## monoclinic Ca$_{2}$Tc$_{3}$O$_{8}$ (22-1) (C2/m)
DFT (r2SCAN) results
surface formation energy: 1.30 J/m^2

## tetragonal AgSiTe$_{2}$ (P4$_{3}$2$_{1}$2)
r²SCAN+rVV10 results
D$_{calc}$: 5.50 g cm⁻³
formation energy with respect to competing phases: -11 meV atom⁻¹
atomisation energy per atom: 3.35 eV per atom

## monoclinic Li$_{6}$Mn$_{2}$O$_{5}$F$_{3}$ (C2/m)
r²SCAN+U results
bulk elastic modulus: 107 GPa

## InSn2Bi (Pmmn)
r²SCAN+rVV10 results
bulk elastic modulus: 40 GPa

## YMnB (Cmcm)
r²SCAN+rVV10 results
V/N: 17.0 Å^3/atom

## monoclinic La$_{2}$SnO$_{4}$ (P2$_{1}$/c)
r²SCAN+rVV10 results
ΔH$_{f}$: -3.01 eV per atom

## monoclinic Ca$_{3}$Al$_{2}$As$_{4}$ (C2/m)
r²SCAN+rVV10 results
D$_{calc}$: 3.69 g cm⁻³
formation energy with respect to competing phases: -26 meV atom⁻¹
atomisation energy per atom: 4.09 eV per atom
observed: Ca3Al2As4 (C2/c): density 3.71 g/cm³ (X-ray density, X-ray diffraction)

## monoclinic YAl$_{3}$N$_{4}$ (Cm)
G0W0@HSE06 results
lowest direct QP gap from one-shot GW starting from HSE06: 5.00 eV
minimum direct gap minus fundamental gap (G0W0 on HSE06): 0.58 eV

## trigonal Co$_{2}$HfSnO$_{6}$ (P-3m1)
r²SCAN+U+rVV10 results
site magnetic moment (max.): 2.49 Bohr magnetons
volume magnetization μ$_{0M}$: 0.00 T
abs((N_↑ − N_↓)/(N_↑ + N_↓)) at E$_{F}$: 0.00 %
energetic preference for ferromagnetism over the lowest-lying alternative ordering: -83 meV per magnetic atom

## tetragonal FeAlTeO$_{6}$ (P-42$_{1}$m)
DFT (r2SCAN) results
shear modulus G: 120 GPa
Young's modulus: 302 GPa

## hexagonal CoPd$_{3}$Ge$_{2}$ (P-62m)
DFT (r2SCAN) results
V/N: 14.4 Å^3/atom

## tetragonal YI$_{2}$ (I4/mmm)
DFT (r2SCAN) results
calculated band gap E$_{g}$: 0.00 eV

## monoclinic Ag$_{3}$RuS$_{8}$ (P2/m)
optB86b-vdW results
ΔH$_{f}$: -0.18 eV per atom

## orthorhombic SnNbO$_{3}$F (Pna2$_{1}$)
G0W0@r²SCAN, before the exciton results
calculated fundamental gap from G0W0 without electron–hole interaction: 4.18 eV

## tetragonal La$_{2}$AlO$_{4}$ (I4/mmm)
DFT (r2SCAN) results
remark: the magnetic order is undecided
magnetic moment per atom: 0.03 Bohr magnetons per atom

## trigonal BaInBi (P3m1)
r²SCAN+rVV10 results
bulk elastic modulus: 32 GPa

## PbS (P63/mmc)
r²SCAN+rVV10 results
ΔH$_{f}$: -0.60 eV per atom
observed: PbS (Fm-3m): formation enthalpy -99 kJ/mol (298 K)

## V6Fe3B (Cmcm)
DFT (r2SCAN) results
V/N: 12.0 Å^3/atom

## trigonal Bi$_{2}$Cu$_{2}$Se$_{5}$ (P-3m1)
r²SCAN+rVV10 results
D$_{calc}$: 6.99 g cm⁻³
formation energy with respect to competing phases: 19 meV atom⁻¹
atomisation energy per atom: 3.29 eV per atom
electronic density of states at the Fermi level N(E$_{F}$): 0.28 per eV per atom

## tetragonal Mn$_{3}$SiSe$_{5}$ (I-4m2)
r²SCAN+rVV10 results
D$_{calc}$: 5.07 g cm⁻³
formation energy with respect to competing phases: 238 meV atom⁻¹
atomisation energy per atom: 3.74 eV per atom
electronic density of states at the Fermi level N(E$_{F}$): 0.30 per eV per atom

## triclinic Ba$_{3}$Mo$_{2}$As$_{4}$ (P-1)
DFT (r2SCAN) results
ΔH$_{f}$: -0.84 eV per atom

## tetragonal Sm$_{2}$MoMn$_{2}$FeGe$_{4}$ (P-4m2)
DFT (r2SCAN) results
remark: 4f moments left out
site magnetic moment (max.): 3.67 Bohr magnetons
volume magnetization μ$_{0M}$: 0.24 T
abs((N_↑ − N_↓)/(N_↑ + N_↓)) at E$_{F}$: 7 %
energetic preference for ferromagnetism over the lowest-lying alternative ordering: -107.3 meV per magnetic atom

## monoclinic vanadium pentoxide (V$_{2}$O$_{5}$) (C2/m)
r²SCAN+U+rVV10 results
D$_{calc}$: 3.45 g cm⁻³
observed: V2O5 (Pmmn): density 3370 kg/m³ (298 K)

## CsWTcO5F (Imma)
r²SCAN+U results
D$_{calc}$: 6.15 g cm⁻³

## orthorhombic Lu$_{2}$Ni$_{9}$Al (Cmmm)
DFT (r2SCAN) results
ΔH$_{f}$: -0.40 eV per atom

## monoclinic Cr$_{2}$WSe$_{5}$ (C2/m)
r²SCAN+rVV10 results
V/N: 20.2 Å^3/atom

## orthorhombic SrCa$_{4}$Si$_{2}$ (Pmc2$_{1}$)
DFT (r2SCAN) results
magnetic moment per atom: 0.06 Bohr magnetons per atom

## tetragonal VBrF$_{2}$ (I4$_{1}$/amd)
a test of r²SCAN+U's magnetic order (no splitting calculated) results
remark: not an altermagnet
mean AM spin splitting at the HSE06 level: 0.000 eV

## orthorhombic yttrium monocarbide (YC) (Pna2$_{1}$)
r²SCAN+rVV10 results
V/N: 17.1 Å^3/atom

## Mg2Si5N8 (Cc), (10-1) surface
DFT (r2SCAN) results
remark: may be polar
surface formation energy: 2.36 J/m^2

## Fe3Ga5O12 (P21)
hybrid DFT (HSE06) results
calculated band gap E$_{g}$: 4.06 eV

## triclinic ordered In$_{0.5}$Al$_{1.5}$O$_{3}$ (P-1)
DFT (r2SCAN) results
magnetic moment per atom: 0.00 Bohr magnetons per atom